DFT results

compound; symmetry; system; theory; remark; result
bismuth copper oxide BiCu2O4; I4_1/a; (211) surface plane, terminated by O over Cu; r²SCAN; -; E_vac − EF 5.6 eV
sinoite (Si2N2O); -; fluorine atom occupying an oxygen lattice site neighboring a fluorine atom occupying an oxygen lattice site; HSE06; -; "metastable (2+/+) CTL above the VBM 3.98 eV; metastable (2+/+) CTL below the CBM 2.62 eV; metastable (+/0) CTL above the VBM 2.61 eV; metastable (+/0) CTL below the CBM 4.00 eV; metastable (0/−) CTL above the VBM 5.01 eV; metastable (0/−) CTL below the CBM 1.60 eV"
diamond-cubic Si; -; diffusion of interstitial cobalt, charge state 0, unpaired electrons: 1; RPA+ on r2SCAN's orbitals; -; migration energy Em for 3D transport 0.31 eV
zinc beryllium telluride Zn3BeTe4; I-42m; tellurium antisite on the zinc site, site 2a at 0 0 0; r2SCAN+rVV10 with HSE06 band edges; -; "unpaired-electron count n_unp at a net charge of +2 0.00; unpaired-electron count n_unp at a net charge of +1 1; unpaired-electron count n_unp at a net charge of 0 0.00; unpaired-electron count n_unp at a net charge of -1 1; unpaired-electron count n_unp at a net charge of -2 0.00"
lanthanum tin oxide La3SnO2; I4/mmm; (101) surface plane, terminated by a half-occupied layer of Sn over La; r²SCAN; -; surface formation energy 0.9 J m-2
lutetium manganese phosphide LuMn4P2; P4_2/mnm; manganese vacancy hopping, path: the easiest that leads in all three directions; r2SCAN on a learned potential's paths; -; 3D migration barrier 1.30 eV
YCrS3; Pnma; (121) surface, ending in 3 S over S; r²SCAN; -; "energy of occupied surface states above the valence band maximum 0.58 eV; scalar surface stress ½ Tr f (positive if tensile) 1.0 N/m"
intermetallic MgGa; I4_1/a; neutral magnesium-site vacancy, Mg-rich; r²SCAN; -; unrelaxed formation energy E_f 1.05 eV
AgGa0.733Al0.267O2; R-3m; random solid solution; r²SCAN; -; mean atomic volume 12 Å³ per atom
m-HfO2; -; magnesium atom occupying a hafnium lattice site neighboring a tungsten atom occupying a hafnium lattice site; HSE06; some electrons of W_Hf(-3) may be the host's own; E_bind for n-type limit, EF = Ec (positive = bound) -0.59 eV
barium calcium telluride Ba2CaTe3; P-3m1; iodine atom occupying a tellurium lattice site, site 2d at 1/3 2/3 0.86, in the growth that favours it most; r2SCAN+rVV10 with HSE06 band edges; -; "formation energy at the VBM for charge state +1 -1.96 eV; formation energy at the VBM for charge state 0 0.19 eV"
BaCa2MgSi2O8(01-11) surface; P-3; terminated by a half-occupied layer of BaCa2 over O; r²SCAN; -; outward displacement of the outermost Ba atoms relative to the slab centre -0.29 angstrom
NiPdP; P-62m; (10-10) surface, ending in Pd over P; r²SCAN; -; outward displacement of the outermost Pd atoms relative to the slab centre -0.16 angstrom
Nb0.25Ta0.75As; I4_1md; random solid solution; r²SCAN; -; mean atomic volume 17 Å³ per atom
sodium aluminum germanide NaAlGe; P4/nmm; (101) surface plane, terminated by Na over Al; r²SCAN; -; scalar surface stress ½ Tr f (positive if tensile) 0.4 N/m
ordered W0.5Mo0.5SeS; P-6m2; niobium atom occupying a molybdenum lattice site, in the growth that favours it most; r2SCAN+rVV10 with HSE06 band edges; -; formation energy with the Fermi level at midgap 0.21 eV
barium niobium oxide BaNb4O6; P4/mmm; chromium dissolved at low concentration; r²SCAN; "it replaces Nb; with a chemical potential of -0.21 eV for the replaced atom"; ΔH_sol (elemental solute reference) 0.77 eV
tetragonal SrTiO3; -; diffusion of interstitial magnesium, charge state +2; r²SCAN; -; migration barrier for 3D percolation 0.55 eV
Ruddlesden-Popper Ca3Ru2O7(001) surface; -; terminated by 2 O over Ca; r²SCAN; -; E_vac − EF 4.2 eV
AgAl3As2Se2; P-4m2; carbon atom occupying an arsenic lattice site; r2SCAN with HSE06 band edges; -; "(0/−) CTL above the VBM 0.14 eV; (0/−) CTL below the CBM 1.92 eV"
CuAlTeS; Cc; (010) surface, ending in Al over TeS; r²SCAN; -; surface formation energy 0.5 J m-2
Sr2ZrTe4; Pbam; (010) surface, ending in Te over Zr, from the bulk band edges; HSE06; -; ionization potential (IP) 5.5 eV
Bi4SiTe7; P-3m1; Te vacancy, site 2c at 0 0 0.22, in the growth that favours it most; r2SCAN+rVV10 with HSE06 band edges; "further charges may be stable; By its imaginary polar vibration the perfect crystal would distort at 0 K, and these numbers are for the undistorted form"; formation energy with the Fermi level at midgap 1.09 eV
rubidium copper titanium sulfide Rb2Cu2TiS4; P4_2/mcm; cobalt atom occupying a copper lattice site; r2SCAN with HSE06 band edges; further charges may be stable; photoluminescence linewidth at 300 K for recombination of a conduction-band electron with the defect in charge state +1 0.28 eV
Na2CaZrSi2O7F2; P2_1/c; interstitial hydrogen; r2SCAN with HSE06 band edges; -; "(+/−) CTL above the VBM 4.51 eV; (+/−) CTL below the CBM 2.22 eV"
Y6SeO12; R-3; carbon atom occupying an oxygen lattice site, site 18f at 0.03 0.23 0.4; DD-RSH-CAM; -; "(4+/2+) CTL above the VBM 2.80 eV; (4+/2+) CTL below the CBM 2.62 eV; (2+/0) CTL above the VBM 3.18 eV; (2+/0) CTL below the CBM 2.25 eV"
ordered In0.5Al0.5Sb; P-4m2; interstitial antimony, in the growth that favours it most; r2SCAN+rVV10 with HSE06 band edges; further charges may be stable; formation energy with the Fermi level at midgap 2.91 eV
Sn2O(CN2); Pccn; interstitial nitrogen, in equilibrium with the phases into which the crystal would decompose; r2SCAN with HSE06 band edges; -; "formation energy at the VBM for charge state -1 3.03 eV; formation energy at the VBM for charge state -3 4.91 eV"
zinc blende ZnSe; -; diffusion of interstitial hafnium, charge state +2; RPA+ on HSE06's orbitals; this method missed its lab check; migration energy Em for 3D transport 0.66 eV
LiInP2Se6; C2; -; r2SCAN+rVV10; -; "exfoliation energy (E_exf) 15.5 meV/Å²; layer exfoliation energy (ΔE_exf) 55 meV atom⁻¹; exfoliation energy from a more stable stacking 15.9 meV/Å²; single-layer ionisation potential 6.03 eV"
K2AgAs3Se6; P2_1/c; fluorine atom occupying a selenium lattice site, site 4e at 0.09 0.22 0.06; r2SCAN+rVV10 with HSE06 band edges; -; "ZPL position for electron capture by a center of charge 0 1.22 eV; relaxation energy for electron capture in charge state 0 0.80 eV; mean phonon energy ħω for electron capture at q = 0 10 meV; lower-bound estimate of the Huang–Rhys parameter S for electron trapping in charge state 0 79.4; classical barrier for nonradiative electron capture in the 0 charge state 0.06 eV"
fluorite CaF2; -; calcium-site vacancy neighboring interstitial hydrogen; PBE0; the host may rearrange around v_Ca–H_i(+1); (+/0) CTL above the VBM 1.56 eV